Relaxed structures from a DFT study of Nb on Hf's site in HfO2 (P21/c)

They can include metastable forms and reference structures, such as a clean host or a free molecule. Learned potentials proposed many of the starting structures, and made any amorphous part.

A periodic cell (Hf47NbO96, charge +1), relaxed in HSE06:
144
Lattice="-4.2463 10.3485 -5.2284 4.2463 10.3485 5.2284 11.134 -5.1742 -5.2284" pbc="T T T"
Hf 7.783 7.551 -8.939
O 6.274 6.432 -7.941
O 6.683 3.916 -7.721
O 6.704 9.087 -7.724
O 3.414 6.87 -7.054
O 8.526 1.714 -7.042
O 8.623 6.917 -7.016
Hf 5.11 2.803 -6.753
Hf -0.009 7.98 -6.755
Hf 5.113 7.977 -6.751
Hf 7.346 0.217 -6.307
Hf 2.215 5.387 -6.318
Hf 7.341 5.38 -6.3
Hf 2.214 10.561 -6.319
Hf 7.316 10.572 -6.329
O 9.088 9.396 -6.066
O 9.063 -0.876 -6.022
O 3.925 4.285 -6.016
O 9.055 4.305 -6.03
O -1.202 9.469 -6.018
O 3.933 9.467 -6.023
O 10.855 6.577 -5.416
O 5.778 11.676 -5.351
O 10.896 -3.844 -5.34
O 5.774 1.339 -5.339
O 10.903 1.338 -5.341
O 0.641 6.502 -5.345
O 5.772 6.509 -5.342
O 0.644 11.678 -5.341
O 10.89 11.668 -5.343
O 6.257 3.86 -5.114
O 1.118 9.018 -5.116
O 6.255 9.022 -5.116
O 8.102 11.211 -4.464
O 8.09 0.882 -4.429
O 2.961 6.059 -4.438
O 8.087 6.06 -4.438
O -2.171 11.234 -4.425
O 2.962 11.233 -4.436
Hf 9.799 -0.216 -4.142
Hf 4.669 4.962 -4.136
Hf 9.786 4.952 -4.138
Hf -0.457 10.138 -4.144
Hf 4.672 10.13 -4.138
Hf 9.813 10.143 -4.118
Hf 9.806 15.305 -4.141
Hf 6.896 2.372 -3.697
Hf 12.025 2.376 -3.702
Hf 1.773 7.546 -3.705
Hf 6.898 7.55 -3.697
Hf 12.031 7.552 -3.697
Hf 1.774 12.709 -3.702
Hf 6.909 12.715 -3.706
Hf 12.029 12.725 -3.696
O 8.629 -1.714 -3.409
O 3.481 3.475 -3.398
O 8.612 3.475 -3.408
O -1.641 8.642 -3.41
O 3.485 8.644 -3.408
O 8.618 8.648 -3.417
O -1.61 13.79 -3.351
O 3.466 13.835 -3.397
O 8.619 13.811 -3.412
O 10.463 6.428 -2.753
O 5.327 1.255 -2.727
O 10.456 1.252 -2.723
O 0.199 6.437 -2.73
O 5.329 6.432 -2.725
O 0.173 11.634 -2.724
O 5.331 11.606 -2.736
O 10.457 11.599 -2.727
O 5.335 16.78 -2.732
O 5.811 -1.259 -2.502
O 0.672 3.92 -2.498
O 5.8 3.915 -2.49
O 10.932 3.909 -2.496
O 0.675 9.105 -2.507
O 5.803 9.091 -2.499
O 10.937 9.096 -2.504
O 5.805 14.26 -2.503
O 0.609 14.224 -2.436
O 2.516 1.702 -1.821
O 7.648 1.706 -1.822
O 12.786 1.677 -1.83
O 2.519 6.876 -1.819
O 7.652 6.877 -1.825
O 12.772 6.881 -1.822
O 2.521 12.047 -1.83
O 7.655 12.041 -1.835
O 2.523 17.23 -1.816
Hf -0.893 2.799 -1.528
Hf 4.228 2.799 -1.523
Hf 9.354 2.807 -1.522
Hf -0.892 7.979 -1.531
Hf 4.228 7.978 -1.526
Hf 9.36 7.976 -1.529
Nb -0.916 13.18 -1.511
Hf 4.233 13.151 -1.53
Hf 1.332 0.211 -1.09
Hf 1.332 5.39 -1.088
Hf 6.46 5.393 -1.083
Hf 11.591 5.385 -1.088
Hf 1.326 10.571 -1.103
Hf 6.459 10.563 -1.088
Hf 1.343 15.747 -1.077
O 3.032 4.275 -0.769
O 8.169 4.291 -0.789
O 13.301 4.284 -0.791
O 3.035 9.472 -0.799
O 8.173 9.462 -0.794
O 3.035 14.632 -0.787
O 4.881 6.502 -0.111
O 10.024 6.504 -0.123
O 4.882 11.677 -0.118
O 0.247 3.838 0.123
O 5.358 3.85 0.143
O 10.489 3.841 0.116
O 0.228 9.039 0.114
O 5.354 9.019 0.116
O 10.494 9.02 0.112
O 0.202 14.176 0.092
O 5.361 14.191 0.113
O 0.237 19.362 0.117
O 2.076 6.043 0.802
O 7.21 6.066 0.791
O 12.345 6.054 0.793
O 2.041 11.222 0.786
O 7.209 11.236 0.786
O 2.069 16.395 0.799
Hf 3.791 4.971 1.087
Hf 8.919 4.96 1.088
Hf 3.781 10.135 1.081
Hf 8.92 10.133 1.085
Hf 3.797 15.307 1.088
Hf 11.152 7.545 1.524
Hf 6.024 7.552 1.528
Hf 6.019 12.719 1.526
O 2.603 8.637 1.819
O 7.731 8.65 1.825
O 2.6 13.817 1.82
O 4.464 6.413 2.501
O 4.441 11.604 2.495
O 4.917 9.089 2.73
Hf 3.352 7.973 3.702

A periodic cell (Hf47NbO96, net moment 1 μB), relaxed in HSE06:
144
Lattice="-4.2463 10.3485 -5.2284 4.2463 10.3485 5.2284 11.134 -5.1742 -5.2284" pbc="T T T"
Hf 7.781 7.55 -8.928
O 6.212 6.43 -7.956
O 6.68 3.913 -7.734
O 6.682 9.092 -7.729
O 8.534 1.704 -7.056
O 3.406 6.873 -7.048
O 8.526 6.88 -7.047
Nb 5.106 2.829 -6.768
Hf -0.015 7.977 -6.754
Hf 5.115 7.977 -6.754
Hf 7.317 0.242 -6.321
Hf 2.216 5.388 -6.317
Hf 7.338 5.385 -6.316
Hf 2.215 10.564 -6.315
Hf 7.34 10.564 -6.318
O 9.04 -0.874 -6.026
O 3.951 4.279 -6.023
O 9.052 4.293 -6.023
O -1.2 9.47 -6.023
O 3.927 9.465 -6.021
O 9.052 9.467 -6.023
O 10.893 -3.842 -5.341
O 5.728 1.335 -5.347
O 10.896 1.332 -5.346
O 0.648 6.502 -5.346
O 5.769 6.505 -5.343
O 10.895 6.505 -5.343
O 0.645 11.679 -5.342
O 5.77 11.677 -5.342
O 10.897 11.679 -5.345
O 6.234 3.841 -5.128
O 1.117 9.017 -5.112
O 6.245 9.018 -5.113
O 8.075 0.89 -4.442
O 2.965 6.049 -4.439
O 8.083 6.052 -4.435
O -2.168 11.232 -4.433
O 2.965 11.231 -4.434
O 8.089 11.234 -4.44
Hf 9.789 -0.212 -4.149
Hf 4.678 4.958 -4.135
Hf 9.797 4.958 -4.14
Hf -0.455 10.133 -4.141
Hf 4.676 10.133 -4.141
Hf 9.799 10.136 -4.14
Hf 9.808 15.314 -4.141
Hf 6.89 2.374 -3.71
Hf 12.026 2.372 -3.702
Hf 1.778 7.545 -3.702
Hf 6.902 7.546 -3.7
Hf 12.025 7.547 -3.7
Hf 1.775 12.72 -3.7
Hf 6.909 12.715 -3.691
Hf 12.021 12.72 -3.697
O 8.611 -1.706 -3.409
O 3.485 3.47 -3.405
O 8.607 3.469 -3.41
O -1.642 8.646 -3.409
O 3.489 8.641 -3.409
O 8.611 8.645 -3.407
O -1.641 13.819 -3.408
O 3.492 13.815 -3.406
O 8.643 13.8 -3.38
O 5.328 1.257 -2.727
O 10.452 1.257 -2.733
O 0.205 6.432 -2.732
O 5.331 6.431 -2.728
O 10.455 6.43 -2.729
O 0.204 11.605 -2.728
O 5.347 11.607 -2.726
O 10.449 11.612 -2.734
O 5.332 16.775 -2.726
O 5.806 -1.259 -2.497
O 0.674 3.919 -2.497
O 5.806 3.918 -2.502
O 10.927 3.916 -2.497
O 0.68 9.091 -2.499
O 5.805 9.093 -2.497
O 10.927 9.098 -2.498
O 0.678 14.266 -2.499
O 5.815 14.262 -2.494
O 2.52 1.708 -1.817
O 7.645 1.703 -1.825
O 12.774 1.704 -1.824
O 2.523 6.878 -1.823
O 7.651 6.875 -1.822
O 12.771 6.878 -1.816
O 7.689 12.03 -1.82
O 2.524 12.052 -1.82
O 2.521 17.227 -1.819
Hf -0.903 2.81 -1.524
Hf 4.232 2.802 -1.526
Hf 9.357 2.798 -1.529
Hf -0.895 7.977 -1.53
Hf 4.235 7.978 -1.526
Hf 9.361 7.977 -1.526
Hf -0.896 13.151 -1.526
Hf 4.234 13.15 -1.523
Hf 1.332 0.216 -1.086
Hf 1.334 5.391 -1.087
Hf 6.464 5.39 -1.085
Hf 11.586 5.385 -1.084
Hf 1.333 10.563 -1.085
Hf 6.471 10.564 -1.083
Hf 1.334 15.738 -1.085
O 3.046 4.293 -0.792
O 8.177 4.291 -0.792
O 13.294 4.283 -0.781
O 8.165 9.449 -0.784
O 3.045 9.466 -0.793
O 3.048 14.64 -0.793
O 4.892 6.504 -0.115
O 10.019 6.504 -0.113
O 4.889 11.68 -0.115
O 0.23 3.846 0.115
O 5.366 3.843 0.115
O 10.497 3.838 0.123
O 0.236 9.019 0.116
O 5.363 9.017 0.116
O 10.489 9.022 0.116
O 0.236 14.192 0.116
O 5.367 14.193 0.117
O 0.239 19.369 0.114
O 12.33 6.046 0.803
O 2.081 6.058 0.792
O 7.21 6.054 0.795
O 2.079 11.232 0.795
O 7.199 11.225 0.8
O 2.081 16.405 0.793
Hf 3.794 4.96 1.087
Hf 8.923 4.956 1.089
Hf 3.793 10.135 1.088
Hf 8.918 10.136 1.087
Hf 3.791 15.309 1.088
Hf 6.022 7.547 1.528
Hf 11.146 7.547 1.527
Hf 6.018 12.721 1.531
O 2.603 8.647 1.824
O 7.732 8.641 1.825
O 2.604 13.817 1.821
O 4.449 6.431 2.499
O 4.447 11.606 2.502
O 4.923 9.092 2.73
Hf 3.352 7.976 3.701

A periodic cell (Hf47NbO96, charge -1, net moment 2 μB), relaxed in HSE06:
144
Lattice="-4.2463 10.3485 -5.2284 4.2463 10.3485 5.2284 11.134 -5.1742 -5.2284" pbc="T T T"
Hf 7.777 7.543 -8.925
O 6.194 6.442 -7.956
O 6.773 3.942 -7.79
O 6.687 9.094 -7.726
O 8.547 1.702 -7.056
O 3.389 6.906 -7.041
O 8.52 6.878 -7.049
Nb 5.158 2.803 -6.781
Hf -0.01 7.973 -6.758
Hf 5.112 7.979 -6.753
Hf 7.324 0.241 -6.312
Hf 2.235 5.382 -6.306
Hf 7.319 5.366 -6.325
Hf 2.213 10.568 -6.312
Hf 7.342 10.568 -6.312
O 9.048 -0.88 -6.021
O 3.908 4.334 -6.001
O 9.065 4.3 -6.031
O -1.194 9.474 -6.03
O 3.93 9.477 -6.021
O 9.053 9.466 -6.026
O 10.9 -3.839 -5.343
O 5.777 1.286 -5.285
O 10.905 1.334 -5.344
O 0.637 6.51 -5.338
O 5.769 6.511 -5.345
O 10.898 6.507 -5.342
O 0.641 11.681 -5.334
O 5.774 11.68 -5.341
O 10.895 11.679 -5.349
O 6.285 3.862 -5.11
O 1.121 9.021 -5.113
O 6.246 9.021 -5.112
O 8.113 0.904 -4.442
O 2.954 6.066 -4.416
O 8.093 6.06 -4.438
O -2.17 11.221 -4.429
O 2.96 11.234 -4.431
O 8.097 11.235 -4.437
Hf 4.662 4.936 -4.169
Hf 9.798 -0.213 -4.145
Hf 9.793 4.957 -4.144
Hf -0.455 10.131 -4.142
Hf 4.678 10.139 -4.139
Hf 9.804 10.129 -4.135
Hf 9.808 15.301 -4.133
Hf 6.888 2.371 -3.713
Hf 12.027 2.374 -3.7
Hf 1.772 7.55 -3.7
Hf 6.899 7.538 -3.706
Hf 12.026 7.545 -3.696
Hf 1.771 12.721 -3.696
Hf 6.92 12.725 -3.677
Hf 12.019 12.724 -3.695
O 8.612 -1.696 -3.406
O 3.475 3.467 -3.394
O 8.616 3.468 -3.408
O -1.616 8.623 -3.425
O 3.488 8.648 -3.408
O 8.612 8.642 -3.406
O -1.64 13.811 -3.412
O 3.48 13.82 -3.406
O 8.611 13.843 -3.408
O 5.32 1.26 -2.707
O 10.46 1.257 -2.728
O 0.209 6.428 -2.727
O 5.329 6.429 -2.733
O 10.458 6.423 -2.729
O 0.199 11.604 -2.726
O 5.316 11.609 -2.732
O 10.485 11.567 -2.74
O 5.327 16.783 -2.736
O 5.804 -1.248 -2.498
O 0.674 3.918 -2.494
O 5.801 3.91 -2.5
O 10.934 3.913 -2.495
O 0.683 9.097 -2.496
O 5.808 9.096 -2.501
O 10.932 9.076 -2.491
O 0.672 14.265 -2.496
O 5.797 14.27 -2.497
O 2.514 1.711 -1.81
O 7.648 1.702 -1.825
O 12.777 1.707 -1.82
O 2.518 6.889 -1.81
O 7.648 6.873 -1.823
O 12.776 6.876 -1.82
O 7.637 12.042 -1.823
O 2.517 12.057 -1.816
O 2.519 17.228 -1.819
Hf -0.899 2.808 -1.523
Hf 4.231 2.801 -1.524
Hf 9.359 2.8 -1.527
Hf -0.894 7.977 -1.53
Hf 4.239 7.976 -1.531
Hf 9.361 7.975 -1.523
Hf -0.903 13.145 -1.526
Hf 4.236 13.151 -1.526
Hf 1.331 0.213 -1.088
Hf 1.336 5.391 -1.087
Hf 6.457 5.386 -1.095
Hf 11.589 5.385 -1.082
Hf 1.334 10.564 -1.083
Hf 6.474 10.575 -1.091
Hf 1.334 15.739 -1.083
O 3.047 4.298 -0.791
O 8.17 4.287 -0.794
O 13.301 4.292 -0.795
O 3.049 9.471 -0.797
O 8.173 9.458 -0.788
O 3.044 14.639 -0.796
O 4.888 6.498 -0.119
O 10.013 6.497 -0.118
O 4.886 11.678 -0.116
O 0.238 3.846 0.117
O 5.363 3.842 0.117
O 10.49 3.845 0.118
O 0.242 9.02 0.119
O 5.359 9.007 0.113
O 10.494 9.005 0.117
O 0.236 14.19 0.118
O 5.355 14.189 0.121
O 0.241 19.362 0.09
O 2.081 6.053 0.8
O 7.204 6.05 0.79
O 12.336 6.064 0.793
O 2.081 11.228 0.797
O 7.194 11.214 0.809
O 2.081 16.398 0.789
Hf 3.793 4.959 1.089
Hf 8.921 4.958 1.088
Hf 3.798 10.133 1.083
Hf 8.928 10.143 1.088
Hf 3.792 15.312 1.086
Hf 6.026 7.546 1.523
Hf 11.148 7.546 1.527
Hf 6.02 12.718 1.528
O 2.608 8.643 1.817
O 7.736 8.631 1.819
O 2.606 13.815 1.82
O 4.451 6.431 2.496
O 4.447 11.603 2.499
O 4.928 9.093 2.721
Hf 3.357 7.978 3.699

A periodic cell (Hf47NbO96, charge +1), relaxed in DD-r2SCAN (22% exact exchange):
144
Lattice="-4.2408 10.328 -5.2028 4.2408 10.328 5.2028 11.0645 -5.164 -5.2028" pbc="T T T"
Hf 7.715 7.54 -8.895
O 6.211 6.419 -7.897
O 6.634 3.911 -7.688
O 6.654 9.071 -7.691
O 8.448 1.732 -6.989
O 3.361 6.878 -7.001
O 8.544 6.921 -6.965
Hf 5.067 2.794 -6.719
Hf -0.028 7.961 -6.721
Hf 5.069 7.958 -6.718
Hf 7.289 0.214 -6.277
Hf 2.183 5.374 -6.286
Hf 7.284 5.366 -6.269
Hf 2.183 10.538 -6.287
Hf 7.261 10.548 -6.297
O 9.036 9.398 -6.051
O 9.015 -0.853 -6.011
O 3.903 4.298 -6.005
O 9.007 4.318 -6.018
O -1.2 9.472 -6.006
O 3.909 9.47 -6.011
O 10.779 6.563 -5.378
O 10.82 -3.834 -5.309
O 5.723 1.339 -5.307
O 10.826 1.338 -5.309
O 0.615 6.491 -5.313
O 5.721 6.498 -5.311
O 10.814 11.647 -5.312
O 0.618 11.657 -5.308
O 5.727 11.655 -5.318
O 6.217 3.85 -5.093
O 1.103 8.999 -5.096
O 6.214 9.002 -5.095
O 8.022 0.86 -4.388
O 2.918 6.027 -4.397
O 8.02 6.029 -4.398
O -2.189 11.192 -4.385
O 2.919 11.191 -4.395
O 8.035 11.172 -4.424
Hf 9.74 -0.211 -4.121
Hf 9.728 4.946 -4.117
Hf 4.635 4.956 -4.115
Hf -0.467 10.121 -4.122
Hf 4.638 10.114 -4.117
Hf 9.752 10.126 -4.098
Hf 9.746 15.279 -4.119
Hf 6.849 2.371 -3.678
Hf 11.953 2.375 -3.684
Hf 1.751 7.535 -3.687
Hf 6.852 7.539 -3.678
Hf 11.959 7.54 -3.678
Hf 1.752 12.689 -3.683
Hf 6.862 12.694 -3.687
Hf 11.957 12.703 -3.678
O 8.591 -1.731 -3.41
O 3.468 3.448 -3.399
O 8.574 3.448 -3.409
O -1.629 8.604 -3.412
O 3.472 8.607 -3.409
O 8.578 8.612 -3.417
O -1.601 13.746 -3.352
O 3.453 13.787 -3.399
O 8.58 13.764 -3.412
O 10.39 1.248 -2.705
O 5.286 1.251 -2.708
O 0.183 6.422 -2.711
O 5.287 6.418 -2.706
O 10.396 6.413 -2.732
O 0.154 11.612 -2.702
O 5.289 11.582 -2.717
O 10.39 11.575 -2.707
O 5.294 16.745 -2.712
O 5.781 -1.253 -2.494
O 0.667 3.915 -2.491
O 5.771 3.91 -2.482
O 10.877 3.904 -2.489
O 0.67 9.091 -2.499
O 5.773 9.076 -2.491
O 10.882 9.08 -2.497
O 5.775 14.234 -2.495
O 0.608 14.2 -2.433
O 2.483 1.719 -1.793
O 7.59 1.723 -1.794
O 12.704 1.694 -1.803
O 2.486 6.884 -1.791
O 7.594 6.884 -1.797
O 12.689 6.888 -1.794
O 2.486 12.045 -1.801
O 7.597 12.038 -1.807
O 2.489 17.218 -1.788
Hf -0.893 2.791 -1.519
Hf 4.204 2.791 -1.515
Hf 9.305 2.798 -1.514
Hf -0.892 7.96 -1.523
Hf 4.204 7.959 -1.518
Hf 9.311 7.957 -1.521
Nb -0.913 13.149 -1.503
Hf 4.209 13.122 -1.522
Hf 1.319 0.208 -1.084
Hf 1.32 5.377 -1.083
Hf 6.423 5.379 -1.078
Hf 11.529 5.371 -1.082
Hf 1.316 10.546 -1.096
Hf 6.422 10.539 -1.082
Hf 1.331 15.714 -1.073
O 3.029 4.287 -0.783
O 8.141 4.304 -0.804
O 13.247 4.296 -0.804
O 3.032 9.474 -0.813
O 8.144 9.464 -0.807
O 3.032 14.625 -0.802
O 4.85 6.492 -0.105
O 9.967 6.493 -0.116
O 4.851 11.656 -0.111
O 0.251 3.829 0.116
O 5.338 3.841 0.136
O 10.444 3.831 0.111
O 0.233 9.018 0.109
O 5.334 9 0.111
O 10.449 9 0.107
O 0.207 14.145 0.086
O 5.341 14.162 0.108
O 0.242 19.322 0.112
O 2.052 6.011 0.816
O 7.162 6.033 0.806
O 12.271 6.022 0.809
O 2.019 11.179 0.802
O 7.161 11.194 0.802
O 2.045 16.341 0.814
Hf 3.776 4.965 1.082
Hf 8.88 4.954 1.084
Hf 3.767 10.119 1.078
Hf 8.88 10.117 1.081
Hf 3.782 15.281 1.084
Hf 5.996 7.541 1.52
Hf 11.1 7.534 1.517
Hf 5.992 12.697 1.519
O 2.61 8.6 1.793
O 7.712 8.613 1.799
O 2.607 13.769 1.793
O 4.442 6.4 2.494
O 4.42 11.58 2.489
O 4.906 9.074 2.712
Hf 3.348 7.954 3.684

A periodic cell (Hf47NbO96, net moment 1 μB), relaxed in DD-r2SCAN (22% exact exchange):
144
Lattice="-4.2408 10.328 -5.2028 4.2408 10.328 5.2028 11.0645 -5.164 -5.2028" pbc="T T T"
Hf 7.716 7.538 -8.885
O 6.151 6.416 -7.912
O 6.636 3.91 -7.704
O 6.633 9.077 -7.696
O 8.457 1.721 -7.003
O 3.354 6.88 -6.996
O 8.449 6.887 -6.994
Nb 5.065 2.821 -6.736
Hf -0.032 7.958 -6.721
Hf 5.072 7.958 -6.721
Hf 7.263 0.236 -6.29
Hf 2.185 5.374 -6.285
Hf 7.282 5.372 -6.285
Hf 2.184 10.54 -6.284
Hf 7.284 10.54 -6.288
O 8.993 -0.852 -6.014
O 3.924 4.291 -6.007
O 9.005 4.305 -6.012
O -1.196 9.472 -6.012
O 3.905 9.467 -6.01
O 9.005 9.469 -6.012
O 10.818 -3.833 -5.31
O 5.681 1.336 -5.315
O 10.82 1.331 -5.314
O 0.622 6.491 -5.314
O 5.719 6.495 -5.311
O 10.819 6.495 -5.311
O 0.62 11.658 -5.31
O 5.719 11.657 -5.311
O 10.822 11.658 -5.314
O 6.195 3.833 -5.107
O 1.103 8.997 -5.092
O 6.207 8.998 -5.093
O 8.008 0.867 -4.402
O 2.923 6.018 -4.398
O 8.016 6.02 -4.395
O -2.185 11.188 -4.393
O 2.922 11.188 -4.394
O 8.023 11.192 -4.401
Hf 9.731 -0.209 -4.128
Hf 4.644 4.952 -4.114
Hf 9.739 4.951 -4.12
Hf -0.463 10.117 -4.12
Hf 4.642 10.117 -4.12
Hf 9.741 10.119 -4.12
Hf 9.75 15.287 -4.121
Hf 6.844 2.373 -3.691
Hf 11.955 2.371 -3.684
Hf 1.756 7.534 -3.684
Hf 6.855 7.535 -3.683
Hf 11.954 7.535 -3.682
Hf 1.754 12.698 -3.682
Hf 6.861 12.692 -3.674
Hf 11.951 12.698 -3.68
O 8.573 -1.723 -3.41
O 3.472 3.443 -3.405
O 8.57 3.441 -3.411
O -1.628 8.607 -3.411
O 3.476 8.604 -3.411
O 8.574 8.608 -3.408
O -1.628 13.77 -3.41
O 3.479 13.767 -3.407
O 8.605 13.752 -3.383
O 5.288 1.252 -2.709
O 10.387 1.252 -2.714
O 0.19 6.417 -2.713
O 5.291 6.417 -2.709
O 10.39 6.415 -2.711
O 0.188 11.58 -2.71
O 5.304 11.582 -2.708
O 10.384 11.586 -2.717
O 5.291 16.74 -2.708
O 5.777 -1.254 -2.49
O 0.67 3.913 -2.49
O 5.777 3.913 -2.494
O 10.873 3.911 -2.49
O 0.676 9.076 -2.492
O 5.775 9.077 -2.49
O 10.873 9.082 -2.491
O 0.674 14.24 -2.492
O 5.785 14.236 -2.487
O 2.488 1.725 -1.789
O 7.588 1.721 -1.797
O 12.691 1.721 -1.797
O 2.491 6.885 -1.795
O 7.594 6.882 -1.795
O 12.689 6.885 -1.789
O 2.491 12.049 -1.793
O 7.628 12.023 -1.797
O 2.488 17.214 -1.791
Hf -0.901 2.801 -1.517
Hf 4.209 2.793 -1.518
Hf 9.308 2.789 -1.52
Hf -0.893 7.958 -1.522
Hf 4.211 7.959 -1.518
Hf 9.313 7.958 -1.518
Hf -0.894 13.121 -1.518
Hf 4.211 13.121 -1.516
Hf 1.322 0.212 -1.082
Hf 1.322 5.377 -1.082
Hf 6.428 5.376 -1.08
Hf 11.525 5.371 -1.079
Hf 1.322 10.539 -1.08
Hf 6.433 10.54 -1.078
Hf 1.323 15.703 -1.081
O 3.043 4.305 -0.807
O 8.149 4.303 -0.806
O 13.241 4.296 -0.796
O 3.042 9.468 -0.807
O 8.137 9.451 -0.798
O 3.045 14.632 -0.808
O 4.861 6.493 -0.109
O 9.963 6.494 -0.107
O 4.858 11.659 -0.109
O 0.236 3.837 0.109
O 5.346 3.834 0.109
O 10.453 3.829 0.117
O 0.241 8.999 0.11
O 5.343 8.997 0.111
O 10.445 9.002 0.11
O 0.242 14.162 0.11
O 5.347 14.162 0.111
O 0.245 19.328 0.107
O 2.059 6.025 0.807
O 7.163 6.022 0.81
O 12.258 6.013 0.818
O 2.057 11.189 0.809
O 7.152 11.183 0.814
O 2.058 16.351 0.807
Hf 8.884 4.949 1.084
Hf 3.78 4.953 1.082
Hf 3.779 10.118 1.082
Hf 8.879 10.118 1.082
Hf 3.777 15.281 1.083
Hf 5.995 7.535 1.52
Hf 11.094 7.535 1.519
Hf 5.992 12.699 1.523
O 2.61 8.609 1.796
O 7.714 8.603 1.798
O 2.611 13.769 1.794
O 4.428 6.416 2.492
O 4.426 11.581 2.494
O 4.914 9.076 2.711
Hf 3.349 7.957 3.683

A periodic cell (Hf47NbO96, charge -1, net moment 2 μB), relaxed in DD-r2SCAN (22% exact exchange):
144
Lattice="-4.2408 10.328 -5.2028 4.2408 10.328 5.2028 11.0645 -5.164 -5.2028" pbc="T T T"
Hf 7.712 7.531 -8.882
O 6.134 6.427 -7.912
O 6.723 3.94 -7.756
O 6.639 9.078 -7.693
O 8.471 1.718 -7.002
O 3.336 6.914 -6.987
O 8.445 6.885 -6.996
Nb 5.113 2.794 -6.747
Hf -0.028 7.955 -6.725
Hf 5.069 7.961 -6.72
Hf 7.271 0.233 -6.282
Hf 2.202 5.37 -6.275
Hf 7.266 5.355 -6.293
Hf 2.182 10.544 -6.282
Hf 7.287 10.544 -6.282
O 9.003 -0.86 -6.009
O 3.884 4.35 -5.988
O 9.017 4.312 -6.019
O -1.192 9.476 -6.019
O 3.907 9.48 -6.01
O 9.006 9.468 -6.015
O 10.825 -3.83 -5.312
O 5.732 1.284 -5.256
O 10.829 1.333 -5.312
O 0.611 6.5 -5.307
O 5.72 6.502 -5.313
O 10.823 6.497 -5.31
O 0.615 11.66 -5.303
O 5.723 11.659 -5.31
O 10.82 11.658 -5.318
O 6.246 3.854 -5.087
O 1.106 9.001 -5.093
O 6.207 9.002 -5.092
O 8.048 0.88 -4.4
O 2.91 6.033 -4.374
O 8.028 6.029 -4.398
O -2.187 11.179 -4.39
O 2.916 11.19 -4.391
O 8.031 11.193 -4.399
Hf 9.742 -0.21 -4.124
Hf 4.628 4.931 -4.147
Hf 9.735 4.951 -4.123
Hf -0.463 10.114 -4.121
Hf 4.643 10.122 -4.119
Hf 9.746 10.111 -4.115
Hf 9.75 15.275 -4.113
Hf 6.843 2.369 -3.695
Hf 11.956 2.372 -3.682
Hf 1.75 7.539 -3.682
Hf 6.853 7.527 -3.687
Hf 11.955 7.533 -3.678
Hf 1.75 12.699 -3.679
Hf 6.872 12.702 -3.66
Hf 11.949 12.701 -3.677
O 8.574 -1.714 -3.407
O 3.462 3.441 -3.394
O 8.578 3.441 -3.409
O -1.604 8.585 -3.426
O 3.475 8.609 -3.41
O 8.574 8.606 -3.407
O -1.627 13.763 -3.414
O 3.467 13.772 -3.408
O 8.569 13.799 -3.414
O 5.28 1.256 -2.69
O 10.395 1.252 -2.709
O 0.193 6.414 -2.708
O 5.288 6.414 -2.715
O 10.392 6.408 -2.71
O 10.425 11.538 -2.724
O 0.184 11.579 -2.708
O 5.271 11.583 -2.714
O 5.286 16.748 -2.717
O 5.775 -1.243 -2.491
O 0.67 3.913 -2.487
O 5.771 3.905 -2.491
O 10.88 3.907 -2.489
O 0.678 9.081 -2.489
O 5.778 9.079 -2.494
O 10.878 9.057 -2.483
O 0.668 14.24 -2.489
O 5.766 14.244 -2.49
O 2.481 1.729 -1.783
O 7.591 1.72 -1.796
O 12.695 1.724 -1.794
O 2.485 6.897 -1.782
O 7.59 6.88 -1.796
O 12.695 6.882 -1.794
O 7.573 12.034 -1.8
O 2.484 12.055 -1.789
O 2.487 17.216 -1.791
Hf -0.896 2.798 -1.516
Hf 4.208 2.793 -1.516
Hf 9.31 2.792 -1.519
Hf -0.892 7.958 -1.522
Hf 4.215 7.957 -1.523
Hf 9.312 7.956 -1.515
Hf -0.901 13.116 -1.518
Hf 4.212 13.122 -1.519
Hf 1.321 0.209 -1.083
Hf 1.324 5.377 -1.082
Hf 6.42 5.372 -1.09
Hf 11.527 5.372 -1.077
Hf 1.323 10.54 -1.078
Hf 6.435 10.549 -1.086
Hf 1.322 15.705 -1.079
O 3.044 4.31 -0.805
O 8.141 4.3 -0.808
O 13.25 4.306 -0.811
O 3.046 9.473 -0.813
O 8.145 9.459 -0.802
O 3.041 14.632 -0.811
O 4.857 6.488 -0.114
O 9.957 6.487 -0.111
O 4.855 11.657 -0.109
O 0.246 3.835 0.111
O 5.343 3.833 0.112
O 10.445 3.836 0.112
O 0.247 9 0.113
O 5.339 8.987 0.108
O 10.45 8.985 0.111
O 0.242 14.16 0.112
O 5.335 14.16 0.115
O 0.247 19.321 0.085
O 2.058 6.02 0.815
O 7.156 6.018 0.805
O 12.265 6.034 0.806
O 2.059 11.184 0.811
O 7.148 11.173 0.823
O 2.059 16.345 0.804
Hf 3.779 4.953 1.084
Hf 8.882 4.951 1.083
Hf 3.784 10.116 1.078
Hf 8.888 10.126 1.082
Hf 3.778 15.284 1.081
Hf 5.999 7.534 1.515
Hf 11.096 7.535 1.52
Hf 5.993 12.697 1.52
O 2.616 8.604 1.789
O 7.717 8.594 1.791
O 2.613 13.767 1.793
O 4.43 6.416 2.489
O 4.427 11.578 2.492
O 4.918 9.077 2.702
Hf 3.353 7.959 3.681
